First-principles data

Crystal; Case; Method; Remark; O 1s core ionization energy (relative to the vacuum level of the surface with no adsorbate, calibrated using one experimental peak) [eV]; ΔEB(O 1s) relative to the substrate line [eV]; Initial-state component of the O 1s binding energy shift with respect to the substrate line [eV]; O 1s XPS shift due to final-state effects, measured from the substrate's own peak [eV]
SiO2(101) (α-cristobalite, single SiOH: 4.9 nm⁻²); "surface O atom (bonded to H and Si, and to Hf of the adsorbate; level with the adsorbate-free surface's top heavy atom) beside the adsorbed product of the step O-Hf(NEtMe)3* + H2 → O-HfH(NEtMe)2* + HNEtMe (earlier: Hf(NEtMe)4 binds at O-H and loses NEtMe as HNEtMe), areal coverage of 0.61 per square nanometer"; r2SCAN ΔSCF on r2SCAN+rVV10 geometries; "its lab check passed, but had no case like this; the product may have lower forms"; 538.95; 0.98; 0.82; 0.16